Compound, Space group, Case, Method, Result
AgCuInGaSe4, I-4, "point defect Zn_In, substitution level 1/4", DFT-HSE06, calculated widest gap near the Fermi level 1.101 eV; calculated gap between filled and empty levels 0.000 eV
InCuHfSe3, Cmcm, -, DFT-PBEsol, calculated widest gap near the Fermi level 0.205 eV; calculated gap between filled and empty levels 0.205 eV
BaMg2Sb2, I4/mmm, "point defect Li_Mg, substitution level 1/18", DFT-HSE06, calculated widest gap near the Fermi level 0.643 eV; calculated gap between filled and empty levels 0.000 eV
HP3-silicon(IV) sulfide, -, "point defect Mg_Si, substitution level 1/8", DFT-HSE06, calculated widest gap near the Fermi level 3.502 eV; net spin moment of the cell 2 μB; largest spin moment on one atom 0.203 μB